Q: What does PBEsol give for Ga$_6$Co$_5$ (space group Immm) (remark: without LO-TO splitting)?
A: The highest zone-center phonon is 293 cm-1.

Task: estimate the PBEsol result for Cu$_6$Co (space group R$\bar{3}$m) (remark: without LO-TO splitting).
Answer: highest zone-center phonon 274 cm-1

Q: What does PET-MAD-S 1.6 (machine-learned potential) give for TaFr$_2$Cl$_6$ (space group Fm$\bar{3}$m) (remark: without LO-TO splitting)?
A: The highest zone-center phonon is 317 cm-1.

Task: estimate the PBEsol result for Al$_2$Cu$_3$Ti (space group P6$_3$/mmc) (remark: without LO-TO splitting).
Answer: highest zone-center phonon 337 cm-1

Task: estimate the PBEsol result for SnMgNa$_2$Se$_4$ (space group I$\bar{4}$) (remark: without LO-TO splitting).
Answer: highest zone-center phonon 300 cm-1

Task: estimate the PET-OMat-S (machine-learned potential) result for RhCrTi$_2$ (space group P4/mmm) (remark: without LO-TO splitting).
Answer: highest zone-center phonon 315 cm-1

Task: estimate the PBEsol result for AlIn$_2$As$_3$ (space group C222$_1$) (remark: without LO-TO splitting).
Answer: highest zone-center phonon 344 cm-1

Task: estimate the PBEsol result for Ca3Mg4 (space group P63/m) (remark: without LO-TO splitting).
Answer: highest zone-center phonon 205 cm-1

Task: estimate the PBEsol result for Cr4SnS8 (space group F-43m) (remark: without LO-TO splitting).
Answer: highest zone-center phonon 352 cm-1

Task: estimate the MACE-MPA-0 (machine-learned potential) result for GaIrGe$_2$ (space group Cmcm) (remark: without LO-TO splitting).
Answer: highest zone-center phonon 219 cm-1

Q: What does SevenNet-l3i5 (machine-learned potential) give for CuMgNaF$_6$ (space group P312) (remark: without LO-TO splitting)?
A: The highest zone-center phonon is 440 cm-1.

Q: What does r2SCAN give for Au$_3$RbSi (space group R3m) (remark: without LO-TO splitting)?
A: The highest zone-center phonon is 302 cm-1.